Computed values

Crystal	Space group	System	Theory	Remark	Result	experiment
YSi$_2$TaO$_8$	I$\bar{4}$	neutral missing O atom (v$_\text{O}$) (site 2 of 2), 24-atom cell, chemical potentials of the pure elements	r²SCAN	-	defect formation enthalpy ΔH$_f$ 5.92 eV	-
D022 TaAl$_3$	I4/mmm	-	GGA-PBE	-	lattice constant a 3.859 angstrom; lattice parameter c 8.568 angstrom	a = 3.84 Å (tI8)
Ni2AuAlSb2	R3m	(11-20) surface, 8.3 Å film	LDA	doubtful: it includes the strain energy of another functional's geometry	surface formation energy 1.26 J m-2	-
Hf$_3$Se$_5$S	P31m	nanosheet, 2-layer	rSCAN	-	ionization potential 6.03 eV	-
In$_2$Ga$_2$P$_3$As	Cmm2	neutral missing P atom (v$_\text{P}$) (site 2 of 2), 32-atom supercell	r²SCAN	-	mean radial displacement of the defect's first coordination shell (positive outward) -0.118 angstrom; maximum displacement of a host atom from its unrelaxed position 0.499 angstrom	-
Zr4AgCu	C2/m	(100) surface, 11.4 Å film	GGA-PBEsol	-	surface formation energy 2.36 J m-2	-
(100)-oriented Li$_2$CaGeO$_4$ surface	I$\bar{4}$2m	thickness t = 5.1 Å	rigid-ion Morse (force field)	-	surface formation energy 1.09 J m-2	-
bcc Co	-	-	MEAM (force field)	-	bulk modulus B 197 GPa	Co (hcp, P63/mmc): bulk modulus = 191.4 GPa